m-HfO2, W–Sn complex (W_Hf–Sn_Hf), charge -2, spin 1, about C1 symmetry, nucleus: Hf with 7 O at 2.06 to 2.26 Å, 3.39 Å from the atom with the most spin / r²SCAN on HSE06 geometries / N↑ − N↓ in the atom's Voronoi cell 0.006 electrons
amorphous In-Zn oxide (In:Zn = 5:1), O atom (bonded to 4 In; 3.61 Å from the defect) at an O vacancy holding two H (charge +2; as one H on metal and a hydroxyl; the missing O was bonded to 2 In and 1 Zn; nearest metals Zn at 1.9 Å, In at 2.3 Å, In at 2.5 Å, Zn at 2.7 Å and In at 3.4 Å) / LAK on r²SCAN geometries (remark: such values missed their lab check; a learned potential made the glass) / ¹⁷O C_Q -2.79 MHz